Computed values

| crystal | space group | case | measured | method | remark | result |
|---|---|---|---|---|---|---|
| FeCo6Al5 | Cmmm | (021) face, top layer Al, then Co, Al, Co, Al, Co and Fe | - | r²SCAN | - | WF 4.35 eV |
| Ni4Ir3 | I4/mmm | (103) face, top layer half a layer of Ir, then Ir and Ni | - | r²SCAN | - | tensile surface stress τ averaged over in-plane directions 2.2 N/m |
| type-II clathrate Ge | Fd-3m | (111) face, top layer 6 Ge, then 3 Ge, from the bulk band edges | Ge (phase not stated): ionisation energy 4.8 eV (single crystal, (111) face, cleaved surface, cube-law extrapolated threshold, photoelectric yield threshold) | r²SCAN | - | VBM depth below vacuum 5.33 eV |
| CoGeTe | Pbca | point defect Se_Te, under the most favorable growth conditions for the defect | - | r2SCAN with HSE06 band edges | - | defect formation energy E^f for a mid-gap Fermi level 0.24 eV |
| C10H10N2S6Zn | C2/c | point defect O_N | - | r2SCAN+rVV10 with HSE06 band edges | - | number of unpaired electrons in the +1 charge state 0.00; number of unpaired electrons in the 0 charge state 1; number of unpaired electrons in the -1 charge state 0.00 |
| Pb0.5La0.5Te | Fm-3m | configurationally random alloy | - | r2SCAN+rVV10 | The cell didn't keep the structure that is given, since its atoms moved up to 1.4 Å from their sites, so its values are those of a distorted form | cell volume per atom 35.1 Å^3/atom |
| EuMn2As2 | P-3m1 | (10-12) surface, ending in half a plane of Eu over Mn | - | r²SCAN | - | mean surface excess energy per unit area 0.89 J m-2; average of the principal surface stresses (mean of both faces, tension positive) 0.0 N/m |
| perovskite YCrO3 | - | - | - | r2SCAN+U | - | d_NN(Cr–O) 1.98 angstrom; d_NN(Y–O) 2.23 angstrom |
| CdGe0.75Si0.25P2 | I-42d | random alloy | - | r²SCAN | - | ΔH_f -0.20 eV/atom |
| Cd2Zn2TeSe3 | C2 | (30-1) surface, ending in Cd2Zn2TeSe3 over Cd2Zn2TeSe3, from the bulk band edges | - | HSE | - | VBM depth below vacuum 6.05 eV |
| SrLa3MgAlO8 | Amm2 | (100) face, top layer half a layer of O, then SrLaAlO2, from the bulk band edges | - | r²SCAN | - | VBM depth below vacuum 5.79 eV |
| Ti2CN | P4/mmm | N migration by the vacancy mechanism, path: the easiest | - | r2SCAN on a learned potential's paths | - | E_m 4.09 eV |
| V0.875Ti0.125O2 | Pmma | random alloy | - | r2SCAN+U | The cell didn't keep the structure that is given, since the atoms of one kind of site moved 0.17 Å together, so its values are those of a distorted form | cell volume per atom 9.9 Å^3/atom |
| Zn1.25Mg0.75PN3 | Cmc21 | random alloy | - | r²SCAN | - | cell volume per atom 10.6 Å^3/atom |
| ZrO2 | P42/nmc | interstitial Mg | - | HSE | further charges may be stable | zero-phonon transition energy for hole capture by the q = +1 defect 5.22 eV; lattice reorganization energy λ (h⁺ capture, initial q = +1) 0.98 eV; average phonon energy for hole capture in charge state +1 69 meV; lower bound on the Huang–Rhys factor S for hole capture in charge state +1 14.3; classical nonradiative hole-trapping barrier (defect charge +1 before capture) 4.58 eV; luminescence band maximum for radiative capture of a hole by the defect with charge +1 4.24 eV |
| pyrochlore Y2Ge2O7 | Fd-3m | point defect Zr_Y | - | r2SCAN with HSE06 band edges | further charges may be stable | 300 K emission peak width (FWHM) for capture of a VBM hole by the 0 charge state 0.64 eV |